crystal	symmetry	functional	remark	result
Ca2Ge2PAs3	C2	DFT (r2SCAN)	-	hole effective mass mh* harmonically averaged over directions 0.313 m0
SrZrP2O8	P-3m1	DFT (r2SCAN)	-	hole effective mass mh* harmonically averaged over directions 2.250 m0
Li2GaF5	P4/mmm	DFT (PBEsol)	doubtful	hole effective mass mh* harmonically averaged over directions 2.770 m0
KNaI2Cl4	P-1, #2	DFT (r2SCAN)	doubtful	hole effective mass mh* harmonically averaged over directions 1.918 m0
SnC2N2Se2	P-1	r2SCAN+rVV10	-	hole effective mass mh* harmonically averaged over directions 0.649 m0
Rb2InBr5	P4/mmm	DFT (r2SCAN)	doubtful	hole effective mass mh* harmonically averaged over directions 1.180 m0
RbGaAsH	P3m1, #156	hybrid DFT (HSE06)	doubtful	hole effective mass mh* harmonically averaged over directions 0.193 m0
BeZnGe2As4	I-4	HISS	-	hole effective mass mh* harmonically averaged over directions 0.185 m0; Voigt–Reuss–Hill shear modulus 55.72 GPa; E_Hill 135.4 GPa; highest zone-center phonon frequency of the computed cell 524.8 cm^-1; mixing enthalpy with respect to I-42d ZnGeAs2 and I-42d BeGeAs2 11.34 meV/atom; Poisson's ratio νH in the Hill approximation 0.215
Ag2AlGaS2Te2	P1, #1	DFT (PBEsol)	-	hole effective mass mh* harmonically averaged over directions 0.251 m0; Voigt–Reuss–Hill shear modulus 19.36 GPa; E_Hill 52.34 GPa; highest zone-center phonon frequency of the computed cell 411.1 cm^-1; mixing enthalpy with respect to Cc AgAlSTe and Cc AgGaSTe 0.667 meV/atom; Poisson's ratio νH in the Hill approximation 0.351
NbRhSi	F-43m	HLE17	-	hole effective mass mh* harmonically averaged over directions 0.368 m0
NaLiCd3O4	Cm	DFT (PBEsol)	doubtful	hole effective mass mh* harmonically averaged over directions 0.553 m0
CsKZrF6	P312	DFT (PBEsol)	doubtful	hole effective mass mh* harmonically averaged over directions 3.397 m0
CaOBr	C2/m, #12	DFT (PBEsol)	doubtful: two programs disagree under PBEsol	hole effective mass mh* harmonically averaged over directions 2.026 m0
RaAl2H6	R3m, #160	N12	doubtful	hole effective mass mh* harmonically averaged over directions 1.326 m0
Ba3SSe2	Immm	TASK	-	hole effective mass mh* harmonically averaged over directions 0.666 m0
Al6As5Sb	P-4m2	DFT (PBEsol)	doubtful	hole effective mass mh* harmonically averaged over directions 0.251 m0
NaIn2BiI6	R3	AM05	-	hole effective mass mh* harmonically averaged over directions 2.249 m0; Voigt–Reuss–Hill shear modulus 2.36 GPa; E_Hill 6.70 GPa; stiffness matrix element C11 21.23 GPa; stiffness matrix element C12 17.29 GPa
ordered AlP0.75As0.25	P3m1, #156	DFT (PBEsol)	-	hole effective mass mh* harmonically averaged over directions 0.363 m0; Voigt–Reuss–Hill shear modulus 42.46 GPa; E_Hill 108.8 GPa; stiffness matrix element C11 146.1 GPa; stiffness matrix element C12 58.26 GPa
CsK3Au2Sb2	Pm, #6	DFT (PBEsol)	doubtful	hole effective mass mh* harmonically averaged over directions 1.839 m0
Al3P2As	I-4m2	r2SCAN+D4	-	hole effective mass mh* harmonically averaged over directions 0.335 m0
Li2LaLuTe4	P2/m, #10	DFT-LDA	-	hole effective mass mh* harmonically averaged over directions 0.526 m0
CdSrICl3	R3m, #160	DFT (r2SCAN)	-	hole effective mass mh* harmonically averaged over directions 0.922 m0
Ac4N2O2BrCl	C222, #21	HLE17	doubtful	hole effective mass mh* harmonically averaged over directions 2.000 m0
Lu2CrO6	I-42m, #121	rev-vdW-DF2+U	-	hole effective mass mh* harmonically averaged over directions 2.160 m0